First-principles data

formula, space group, case, method, remark, result
amorphous hydrogenated silicon-rich nitride (SiN:H) with 13 atomic percent hydrogen (simulation cell Si52N56H16), -, "one He atom, static structure, most stable location in one simulation box, center-to-nearest-atom distance in undisturbed glass: 2.48 Å, shortest contact: He···H 2.51 Å", r2SCAN+rVV10, the glass is a bond-switching model, Bader charge of He -0.02 e; largest displacement of an atom of the glass 0.03 Å; strain energy of the glass 0.00 eV
"Cl adsorbed on clean Au(111), coverage 4.6 nm⁻²", -, 0.87 nm² supercell, r2SCAN+rVV10, -, number of broken back bonds in the cell 0
O vacancy decorated with 2 H atoms near the amorphous HfO2/amorphous SiO2 interface, -, "depth in a-HfO2 = 5.5 Å, relative to interface 1", HISS, one site in one model; a lower structure may be missing; not checked against measurements, binding energy (positive if bound) relative to 2 free H atoms (charge +2 before and after) 5.77 eV
"Mo(110)-(2×1)-O (θ = 1/2, 3-fold hollow sites)", -, "surface Mo atom (bonded to 2 O and 10 Mo, and to Mo of the adsorbate; 1.2 Å below the adsorbate-free surface's top heavy atom) beside the adsorbed product of the step MoO2Cl2 → MoO2Cl* + Cl*, coverage 0.89 × 10¹⁴ cm⁻²", PBEsol ΔSCF on r2SCAN+rVV10 geometries, "its lab check passed, but had no case like this; the product may have lower forms", "core-level Mo 3d5/2 binding energy (from the Fermi level, calibrated to one measured line) 228.07 eV; core-level Mo 3d5/2 binding-energy shift (relative to the substrate's own line) 0.17 eV"
Ga vacancy with added 3 H near the interface of amorphous Al2O3 on amorphous InGaZnO4, -, "depth in a-InGaZnO4 = 2.2 Å, relative to interface 1", r2SCAN meta-GGA, one site in one model; the passivant doesn't stay bonded at the defect; the defect moves or rebonds away from this site; its depth differs with its charge; this method missed its lab check, O-H bond length (charge state 0) 0.971 Å; harmonic O-H stretch wavenumber (charge state 0) 3651 cm-1; anharmonic O-H stretch wavenumber (charge state 0) 3465 cm-1; harmonic O-D stretch wavenumber (charge state 0) 2658 cm-1; anharmonic O-D stretch wavenumber (charge state 0) 2558 cm-1
WSe2, -, "struck Se lattice atom, 2H stacking, PKA with 3 bonded W, 150-atom cell, 0 K, lattice from r2SCAN+rVV10, launched along [-0.11 -0.89 1 -0.55] (104° from a bonded neighbour), path 1.2 Å from the Se atom 4.9 Å in front, one trajectory with 11.9 eV recoil energy", r2SCAN meta-GGA, "not checked against measurements; may be off, as a trajectory didn't conserve energy well", potential energy over the perfect crystal's (at the trajectory's highest frame) 10.03 eV
S on Si's site with added H near the interface of HfO2/SiO2 on Si0.75Ge0.25(001) strained to Si, -, "2.5 Å into the Si0.75Ge0.25 from interface 1, the upper (001) face of Si0.75Ge0.25 against SiO2", r2SCAN meta-GGA, one site in one model; not checked against measurements, binding energy (positive if bound) relative to a free H atom (charge 0 before and after) 2.84 eV; binding energy (positive if bound) relative to a free H atom (Fermi level at the CBM of Si0.75Ge0.25) 2.84 eV
(0001)-oriented LaF3 surface, -, "ligand transfer F* + Zn(CH3)2 → CH3* + ZnF(CH3), which hands CH3 to a top La atom (originally bonded to 9 F), 1.33 nm² supercell", r2SCAN+rVV10, not checked against measurements; the ligand ends on another atom, reaction energy (from the separated reactants to the separated products) 1.86 eV; desorption energy of the gaseous product 0.99 eV
bare β-Si3N4(0001), -, "reaction Ti(NMe2)4 → Ti(NMe2)3* + NMe2* (dissociative adsorption), 1.50 nm² cell", RPBE//r2SCAN+rVV10, not checked against measurements, "adsorption energy before reaction (negative if bound) -2.30 eV; reaction energy (from the separated reactants to the product, at the best site found) -1.97 eV"
amorphous In-Zn oxide (In:Zn = 2:1), -, "O atom (neighbours In at 2.10 Å (which has 5 O), In at 2.12 Å (4 O), Zn at 2.18 Å (4 O), In at 2.27 Å (5 O); 2.89 Å from the defect) at an O vacancy (charge 0; the missing O was bonded to 3 In and 1 Zn; nearest metals In at 1.2 Å, In at 2.2 Å, In at 2.4 Å, Zn at 2.6 Å and In at 3.6 Å), 1 eV broadening, energy scale calibrated to ZnO's measured peak", LAK with a full core hole on r2SCAN geometries, not checked against measurements; a learned potential made the glass; it may ionize in a larger cell, peak cross-section of the O K-edge absorption (1st of 3 peaks) 1.04 Mb; peak cross-section of the O K-edge absorption (2nd of 3 peaks) 0.64 Mb; peak cross-section of the O K-edge absorption (3rd of 3 peaks) 0.34 Mb
interstitial H near the interfaces of the ZrO2/SiO2 stack on Si(001), -, "d = 2.4 Å into a-ZrO2 from the first SiO2/ZrO2 interface (interface 2), 1×O in the +1 state, 2×Zr in the -1 state", r2SCAN meta-GGA, "one site in one model; one charge is only metastable; the H stays a proton, with its electrons on the stack's own atoms; the same calculation in HSE06 missed its lab check", transition level above valence band of Si (0/-1) -0.23 eV
gas-phase dissociative ionization e⁻ + SiCl3(hfac) → SiCl3⁺ + hfac + 2 e⁻, -, hfac: hexafluoroacetylacetonato, ωB97M-V//ωB97X-D3(BJ), not checked against measurements, thermochemical threshold energy at 0 K 12.05 eV
monoclinic HfO2, P21/c, "In on Hf's site next to interstitial H, net spin 1 μB at charge +1 and 0 μB at charge 0", DD-r2SCAN, -, mass-weighted displacement ΔQ between the charge states (+1/0) 3.34 amu^½ Å; largest displacement of an atom between the charge states (+1/0) 0.23 Å
amorphous InGaO_x (In/Ga = 3/1), -, "O atom (neighbours In at 2.03 Å (which has 6 O), In at 2.09 Å (5 O), In at 2.16 Å (6 O)), melt-quench model no. 7, without defects", r2SCAN ΔSCF, not checked against measurements; a learned potential made the glass, core-level O 1s binding-energy shift (relative to its element's mean in the defect-free film) -0.08 eV
GaN, P63mc, "Co on Ga's site at the threading edge (a-type) dislocation, Burgers vector 1/3⟨11-20⟩, line along [0001], glide plane (1-100), core structure: 5/7 ring, one defect per 10.4 Å of line", r2SCAN meta-GGA, an electronic state is unsure, "distance from Co to its nearest atom (in the bulk, charge -1) 2.01 Å; Löwdin charge of Co (in the bulk, charge -1) 1.22 e; Hirshfeld moment of Co (in the bulk, charge -1) 2.50 μB"
SiH2Br2 adsorbed on Si-terminated ZrSi2(021) (axes c < a < b), -, -, r2SCAN+rVV10//rev-vdW-DF2, the same calculation in rev-vdW-DF2 missed its lab check on binding energies, harmonic free energy of adsorption at 10 Pa (200 °C) 0.74 eV; harmonic free energy of adsorption at 10 Pa (300 °C) 0.99 eV; harmonic free energy of adsorption at 10 Pa (400 °C) 1.24 eV
Co at the Cu(111)/α-Al2O3(0001) coincidence interface with O-terminated α-Al2O3, -, "most stable solute position, Γ = 1/0.72 atoms/nm², 13:4 interface supercell, twisted by 13.9°, Al2O3 lattice strained -4.2% and -4.2%", r2SCAN meta-GGA, "an idealized interface, with no sites tried inside the Al2O3; the host has moments that may be an artifact", shortest Co-O distance from the solute 1.89 Å; shortest Co-Cu distance from the solute 2.40 Å; Bader charge of the Co solute 0.99 e; Hirshfeld magnetic moment of the Co solute 2.39 μB; Voronoi volume of the Co solute 10.4 Å³
"AbA-CaC-stacked bilayer of Janus H-MoSTe (Te-Mo-S, bottom to top) on MoSe2", -, "atomic planes listed from the bottom, A/B/C for anions, layers strained to share one in-plane unit cell", DFT-LDA, not checked against measurements, valence band maximum relative to the vacuum above -6.172 eV; conduction band minimum relative to the vacuum above -5.262 eV
hydroxylated α-Al2O3(0001) surface (15.3 bridging OH/nm²), -, "etch step *Al + *OH + HF(g) + HF(g) → *Al-F + HF(g) + H2O(g) (HF turning OH into H2O, with a second HF as the proton's relay), 1.37 nm² supercell", ωB97M-V//r2SCAN+rVV10, not checked against measurements; a barrierless path may exist; a higher saddle may lie on the way; a lower path may exist; a surface atom is also pulled from its site; the saddle covers only a later part of the step; the saddle covers only part of the step, reverse barrier (from the adsorbed products) 0.51 eV
wurtzite AlN, P63mc, "Zn replacing Al (Zn_Al), charge +1, spin 1, about Cs symmetry, nucleus: Zn with 4 N at 1.92 to 2.15 Å, part of the defect, 2.12 Å from the atom with the most spin", HSE06 hybrid DFT, -, quadrupole coupling eQVzz/h of ⁶⁷Zn -43.9 MHz; field-gradient asymmetry η 0.55; net spin on the atom (in its Voronoi cell) 0.101 electrons; net s spin on the atom (in its PAW sphere) -0.030 electrons; net p spin on the atom (in its PAW sphere) 0.050 electrons; net d spin on the atom (in its PAW sphere) 0.091 electrons
reactant complex of the gas-phase abstraction Rh(EtCp)(cod) + OH → Rh(cyclo[CH2CH2CHCHCH2CHCHCH])(EtCp) + H2O, -, "doublet; cod: 1,5-cyclooctadiene", PW6B95-D3(BJ)//ωB97X-D3(BJ), not checked against measurements, enthalpy at 298 K relative to the separated reactants -73.4 kJ/mol
an extra Ca atom in amorphous Zr2Al2O7, -, "charge +2, Fermi level at mid-gap, mean over cells' lowest sites", r2SCAN+rVV10 on r2SCAN geometries, not checked against measurements; a learned potential made the glass, solution energy (against bulk Ca) -4.15 eV; solution energy (against a free Ca atom) -6.39 eV
gas-phase dissociative ionization e⁻ + NbCl5(NMe3) → NbCl5 + NMe3⁺ + 2 e⁻, -, -, r2SCAN-D4//ωB97X-D3(BJ), not checked against measurements, thermochemical threshold energy at 0 K 8.32 eV
one H atom on free-standing graphene with a four-atom hole (one C and its three neighbours), -, at its landing site, r2SCAN+rVV10, -, distance from the sheet's mid-plane 1.26 Å; Bader charge of H 0.11 e; magnetic moment in the PAW sphere of H 0.00 μB; shortest distance from the guest H to the sheet's C 1.10 Å; largest displacement of an atom of the sheet 0.31 Å; net spin moment 0.00 μB
GeSe glass, -, "reaction Ge-Ge + H2 → Ge-H + H-Ge of one molecule with one Ge-Ge bond, at one 2.5 Å bond picked for a low product, with the attacked Ge bonded to 3 Se and 1 Ge, and the leaving Ge to 4 Ge at angles of 82°, 107° and 112° to the bond, in the product", r2SCAN+rVV10, a learned potential made the glass, Bader charge of the attacked Ge 1.06 e; Bader charge of the leaving Ge 0.27 e; Bader charge of the molecule's attacking H -0.27 e; Bader charge of the transferred H -0.28 e
tetragonal SrTiO3, I4/mcm, "Re replacing Ti (Re_Ti), M_tot = 2 μ_B at q = +1, M_tot = 3 μ_B at q = 0", HSE06 hybrid DFT, depends on the cell's size; may include a distortion of the host itself, mass-weighted displacement ΔQ between the charge states (+1/0) 1.45 amu^½ Å; largest displacement of an atom between the charge states (+1/0) 0.08 Å
H2 adsorbed on the Ru(0001) surface precovered with 5.9 × 10^14 CO/cm², -, supercell area of 1.02 nm², rev-vdW-DF2, this method missed its lab check on clean surfaces; it may split as it lands, change in adsorption energy from the clean surface (positive if weaker) 0.02 eV
cubic Sc2O3, -, "complex formed by Al replacing Sc and Al replacing Sc (Al_Sc–Al_Sc), defect charge +1, C1 point symmetry", RPBE at r2SCAN's lattice, -, mean distance from Al to 3 O neighbours (for the defect's Al with the shorter distance to its nearest O) 1.893 Å; mean distance from Al to 5 O neighbours (for the defect's Al with the longer distance to its nearest O) 1.955 Å
Cu3Al, Pmmn, "freestanding 0.49-nm-diameter nanowire oriented along the [010] direction, 8 atoms per axial period (Al2Cu6), b longer than a, at 300 K, conduction along the wire axis", r2SCAN meta-GGA, "not checked against measurements; magnetic here, unlike the bulk, perhaps spuriously; another spin state competes", ballistic conductance 2.00 G₀; ballistic conductance per cross-sectional area 0.826 ×10¹⁵ S/m²; ratio to the bulk's ballistic conductance per area 0.876; ratio to the bulk's conductivity (at the same constant relaxation time) 1.09; share of the ballistic conductance in the majority spin channel 25 %
β-phase ZrF4(-111), -, "reaction Zr(NMe2)2* + F* + HNMe2(g) → Zr(NMe2)3* + HF(g) at a top Zr atom (originally bonded to 6 F), 1.80 nm² supercell", rev-vdW-DF2//r2SCAN+rVV10, not checked against measurements; a state may be metastable, reaction energy of the ligand's uptake 1.28 eV
CoSi2, Fm-3m, "additional atom of indium, kick-out configuration on an Si site", r2SCAN meta-GGA, -, relaxation volume (192-site supercell) 22.3 Å³; distance from the defect atom to the nearest Co atom 2.44 Å; Bader charge of the In defect atom 0.52 e
amorphous GaZnO_x (Ga/Zn = 2/1), -, "Ga atom (bonded to 4 O; 3.15 Å from the defect) at an O vacancy holding one H (charge +1; as H on metal; the missing O was bonded to 2 Ga and 1 Zn; nearest metals Ga at 1.7 Å, Zn at 3.0 Å, Ga at 3.0 Å, Ga at 3.2 Å and Ga at 3.5 Å)", HSE06 on r2SCAN geometries, such values missed their lab check; a learned potential made the glass; includes a lasting rearrangement of the glass, quadrupole coupling C_Q of ⁷¹Ga 16.4 MHz